First-principles data

| formula | symmetry | system | functional | remark | result |
|---|---|---|---|---|---|
| IrCo2Ni2Si10 | No. 160 | external pressure of 3 GPa | r2SCAN | - | atomic volume 13.0 Å³/atom |
| BaZrF6 | No. 225 | -1.5% equibiaxial strain in (110) | rSCAN | - | calculated lowest direct band-gap energy E_dir 7.896 eV |
| ordered Sn0.25Ge0.125Si0.625 | No. 38 | - | r2SCAN | - | cell parameter a 4.061 Å; b 8.117 Å; c-axis lattice parameter 11.55 Å; mass density 3.928 g/cm³; mean distance to the closest neighbouring atom 2.448 Å |
| luzonite (Cu3AsS4) | - | - | PET-OMAD-S (machine-learned potential) | without LO-TO splitting | top zone-centre optical mode 324 1/cm |
| Pb2ZnS3 | Immm | - | LAK | doubtful: it includes the strain energy of another functional's geometry | ΔEf -0.66 eV per atom |
| C4H5Cl3O3 | No. 2 | external pressure of 6 GPa | N12-SX | - | calculated band-gap energy 6.02 eV |
| ordered Cd0.2Zn0.8Se0.8Te0.2 | No. 160 | +1% equibiaxial strain in (0001) | BEEF-vdW | - | atomic volume 26.8 Å³/atom |
| Tl2TeCl4I2 | I4/m | - | PBEsol | - | ΔEf -0.74 eV per atom |
| Ba2TiSnS6 | No. 99 | -2.4% equibiaxial strain in (001) | PBEsol | - | density of states within about 0.2 eV of the Fermi energy 0.262 states/eV per atom |
| HfPt2Se3Te3 | P31m | - | r²SCAN+D3(BJ) | - | mass density 8.264 g/cm³; mean distance to the closest neighbouring atom 2.612 Å; cell parameter a 6.552 Å; c-axis lattice parameter 6.423 Å; ⟨dNN⟩ (Hf site, 3-fold coordination) 2.597 Å |
| LaRuSnSi | No. 11 | - | PBEsol | - | θD^el 321.7 K |
| RaO | No. 186 | - | HSEsol | - | calculated lowest direct band-gap energy E_dir 2.726 eV; modulus of rigidity (Hill average) 5.38 GPa; Young's modulus (Voigt–Reuss–Hill average) 15.17 GPa; energy relative to the rock-salt phase 45.15 meV per atom; ν_VRH 0.410; polycrystalline longitudinal elastic wave velocity vl 2.194 km s⁻¹ |